{"formula": "gaseous ReBr2⁻", "case": "quintet, anion of: rhenium dibromide", "xc": "ωB97X-D3(BJ)", "zero-point vibrational energy [eV]": 0.036}
{"formula": "gaseous Ta(CF3)Cl4⁻", "case": "doublet, anion of: tetrachloro(trifluoromethyl)tantalum", "xc": "ωB97X-D3(BJ)", "zero-point vibrational energy [eV]": 0.473}
{"formula": "gaseous AlMe3(AsH3)", "case": "name: (arsine)trimethylaluminium", "xc": "ωB97X-D3(BJ)", "zero-point vibrational energy [eV]": 3.574}
{"formula": "gaseous PtBr(CO)2", "case": "name: bromodicarbonylplatinum", "xc": "ωB97X-D3(BJ)", "zero-point vibrational energy [eV]": 0.440, "lowest vibrational frequency in the harmonic approximation [cm^-1]": 40, "maximum harmonic vibrational wavenumber [cm^-1]": 2214}
{"formula": "gaseous CH2ClCH2Cl⁺", "case": "doublet, cation of: 1,2-dichloroethane", "xc": "ωB97X-D3(BJ)", "zero-point vibrational energy [eV]": 1.604, "lowest vibrational frequency in the harmonic approximation [cm^-1]": 182, "maximum harmonic vibrational wavenumber [cm^-1]": 3223}
{"formula": "gaseous LaCl3(C2H4)⁻", "case": "doublet, anion of: trichloro(ethylene)lanthanum", "xc": "ωB97X-D3(BJ)", "zero-point vibrational energy [eV]": 1.436}
{"formula": "gaseous PtCl2(CO)2", "case": "name: dicarbonyldichloroplatinum", "xc": "ωB97X-D3(BJ)", "zero-point vibrational energy [eV]": 0.541, "lowest vibrational frequency in the harmonic approximation [cm^-1]": 83, "maximum harmonic vibrational wavenumber [cm^-1]": 2276}
{"formula": "gaseous HfF(OH)2⁻", "case": "singlet, anion of: fluorodihydroxohafnium", "xc": "ωB97X-D3(BJ)", "zero-point vibrational energy [eV]": 0.670, "lowest vibrational frequency in the harmonic approximation [cm^-1]": 78, "maximum harmonic vibrational wavenumber [cm^-1]": 3770}